Calculated properties

formula; symmetry; functional; elastic constant C11 [GPa]; elastic constant C12 [GPa]; elastic constant C13 [GPa]; elastic constant C33 [GPa]; elastic constant C44 [GPa]
Pr4NS3Cl3; P63mc; r²SCAN; 92.3; 51.6; 36.7; 121; 17.5